Calculated properties

When Al substituting for Mg (AlMg) in Ag3 Mg3 Pd2 (P-62m) (1 of 9 replaced) is calculated with DFT-r2SCAN, the substitutional energy is -0.31 eV.
We ran DFT-HSE06 on S substituting for O (SO) (5-fold site) in Mg1 O6 Sr2 Te1 (C2/m) (1 of 24 replaced) and found that its substitutional energy is 3.94 eV.
We ran DFT-HSE06 on Se substituting for Te (SeTe) (next to 2 Cd and 2 Mg) in Cd1 Mg3 Te4 (P-4m2) (1 of 16 replaced) (remark: doubtful: it includes the strain energy of another functional's geometry) and found that its substitutional energy is -0.46 eV.
We ran DFT-HSE06 on Be substituting for Sn in MnSn2 (I4/mcm) (1 in 16) (remark: doubtful) and found that its substitutional energy is 1.14 eV.
We ran DFT-HSE06 on As substituting for S (AsS) in Cu2 Mg1 S2 Se2 Si1 (C2) (1 of 8 replaced) (remark: doubtful: it includes the strain energy of another functional's geometry) and found that its substitutional energy is 2.16 eV.
We ran mBEEF on Zn substituting for Ga (site 3 of 4) in In3Ga4P5As2 (R3m) (1 in 12) (remark: doubtful: it includes the strain energy of another functional's geometry) and found that its substitutional energy is 0.76 eV.
We ran DFT (LDA) on P substituting for O (PO) (2-fold site) in LN (LiNbO3) (Pm) (1 of 18 replaced) (remark: doubtful: it includes the strain energy of another functional's geometry) and found that its substitutional energy is 6.75 eV.
When Br substituting for I in AgCu2I4 (I-4) (1 in 20) is calculated with DFT (LDA) (remark: doubtful: it includes the strain energy of another functional's geometry), the substitutional energy is -0.12 eV.